crystal	symmetry	theory	bulk modulus [GPa]	expt.
Heusler Co2FeGa	-	PBEsol	218	-
TiWC2	P6_3/mmc, No. 194	r2SCAN	330	-
Mn2Hf3MoN3	Cmme, No. 67	r2SCAN	179	-
U4Co3Ni	Pmm2, No. 25	r2SCAN	152	-
beta-Ga2O3	C2/m	r2SCAN	182	bulk modulus = 202 GPa (β)
MnMoN	Pmn2_1, No. 31	r2SCAN	201	-
Sr2Ni15Cu2	R-3m, No. 166	r2SCAN	139	-
MoBr3	P6_3/mcm, No. 193	r²SCAN+U+rVV10	14	-
Cs2PtH6	Fm-3m	r2SCAN	14	-
MnScO3	R3m, No. 160	r2SCAN	192	-
Cu3O4	Fm-3m, No. 225	r2SCAN	136	-
BiInTeSe	R-3m	r²SCAN+rVV10	39	-
BaNiS2	Cmcm, No. 63	r²SCAN+rVV10	52	-
CrO(PO4)	P4/n	r²SCAN+U	39	-
TeS2	P2/c, No. 13	r²SCAN+D4	14	-
SrO2	C2, No. 5	r2SCAN	66	-
TiTaO4	P2_1/c, No. 14	r²SCAN+U	175	-
MgSO3·5H2O	P-1, No. 2	r²SCAN+rVV10	31	-
Ba7Gd6NiTe12	R-3	r2SCAN	28	-
CaCd2Cl6	P-31m, No. 162	r2SCAN	40	-
MnFe3In4O12	P-6m2, No. 187	r²SCAN+U	188	-
BaZrF6	Fm-3m, No. 225	r2SCAN	43	-
Co2Pd14S7	P-43m, No. 215	r2SCAN	139	-
Ba3Sr4Hf6V2As2O17	I4/mmm, No. 139	r2SCAN	142	-
MgIn2SnP4	I-42m, No. 121	r²SCAN+rVV10	67	-
Th5IrGa3P3	P3m1, No. 156	r2SCAN	109	-
Fe3GaRh2O9	P6_3/mcm, No. 193	r²SCAN+U	209	-
BaIn2Ge2As2	R-3m, No. 166	r2SCAN	52	-
Zr6ZnO	P-1, No. 2	r2SCAN	112	-
MgAl2SiN4	Pmn2_1, No. 31	r²SCAN+rVV10	201	-
TiMn7Ni8Sb8	F-43m	r2SCAN	114	-
Mn2TcO6	P-31m	r2SCAN	253	-